First-principles data

We ran r²SCAN on CaCuSi (I4<sub>1</sub>md, No. 109) and found that its modulus of the copper nuclear quadrupole coupling e²Qq/h is 37.3 MHz, its max. NQR freq. (Cu) is 19.0 MHz, its EFG V<sub>zz</sub> (Si) is 2.73 ×10²¹ V/m² and its EFG asymmetry parameter η at the Si site is 0.57.